Task: estimate the r2SCAN meta-GGA result for a Zn atom (bonded to 5 O; 3.52 Å from the defect) at interstitial H (charge -1; as H on metal; nearest metals Zn at 1.7 Å, In at 1.8 Å, Ga at 2.9 Å, Zn at 3.0 Å and In at 3.2 Å) in a-InGaZnO4 (remark: not checked against measurements; a learned potential made the glass; usually not the lowest form at this charge; includes a lasting rearrangement of the glass; without the cell's charged background, about 0.2 eV higher per unit of positive charge; with the core hole its sign may differ).
Answer: initial-state Zn 1s binding-energy shift (relative to its element's mean in the defect-free film) 0.14 eV and initial-state Zn 1s binding-energy shift (relative to the same atom without the defect) -0.03 eV

Q: What does r2SCAN meta-GGA give for a Zn atom (bonded to 4 O; 3.80 Å from the defect) at interstitial H (charge -1; as H on metal; nearest metals In at 1.7 Å, In at 1.9 Å, In at 2.7 Å, In at 2.8 Å and In at 3.4 Å) in non-crystalline In-Zn oxide of metal composition In:Zn = 1:1 (remark: not checked against measurements; a learned potential made the glass; usually not the lowest form at this charge; without the cell's charged background, about 0.2 eV higher per unit of positive charge; with the core hole its sign may differ)?
A: The initial-state Zn 1s binding-energy shift (relative to its element's mean in the defect-free film) is 0.33 eV and the initial-state Zn 1s binding-energy shift (relative to the same atom without the defect) is -0.01 eV.